Co₂InSm₆ (Immm) by r²SCAN => E_hull 23 meV per atom
CoIrNiRh (R3m), 193Ir Mössbauer spectrum by r²SCAN => quadrupolar splitting for Ir 1.24 mm/s, V_zz at the Ir nucleus 8.05 ×10²¹ V/m², Ir quadrupolar asymmetry parameter η_Q 0.00
Ag₃In₄SnSr₂ (P-4m2) by r²SCAN => bulk/shear modulus ratio 3.81
HfRhPt2 (P4/mmm) by r²SCAN => V_zz at the Pt nucleus -7.07 ×10²¹ V/m², Pt quadrupolar asymmetry parameter η_Q 0.25
VPd2Au (Pmmm) by r2SCAN + SOC => magnetocrystalline anisotropy K 0.22 MJ/m³, anisotropy energy E_ani 0.084 meV per magnetic atom
K₂MnRh₂S₆ (C2/m) by r2SCAN + SOC => local orbital moment on Mn with [0.40 0.40 1] as the spin quantisation axis 0.001 Bohr magnetons, local orbital moment on Mn with [−0.11 1 −0.88] as the spin quantisation axis 0.004 Bohr magnetons
Zr6MnP2 (P-62m) by r2SCAN + SOC => orbital moment μ_L of Mn for spins parallel to the c axis -0.004 Bohr magnetons, Mn orbital moment for magnetization along [120] -0.008 Bohr magnetons
AuBi₄Rh₃Sr₂ (P-4m2), 197Au Mössbauer spectrum by r2SCAN+rVV10 => quadrupolar splitting for Au 0.40 mm/s, V_zz at the Au nucleus 3.75 ×10²¹ V/m², Au quadrupolar asymmetry parameter η_Q 0.00
AlTaO4 (I41md), W on Ta's site by DD-RSH-CAM => (0/-) defect level above the top of the valence band 4.25 eV, (0/-) defect level below the bottom of the conduction band 1.30 eV
ZnIn4Ga (I422) by r²SCAN => E_hull 59 meV per atom
MoNaO₂ (P2/c) by r2SCAN+U => magnitude of C_Q(Mo) 0.764 MHz, max. NQR freq. (Mo) 0.211 MHz, V_zz at the O nucleus -1.50 ×10²¹ V/m², O quadrupolar asymmetry parameter η_Q 0.24, magnitude of C_Q(O) 0.928 MHz, max. NQR freq. (O) 0.275 MHz
vertical GeH/BiTeI heterostructure of monolayers by r2SCAN+rVV10 with HSE06 band edges (remark: unreliable, as it has next to no gap) => electron barrier from BiTeI into GeH 2.155 eV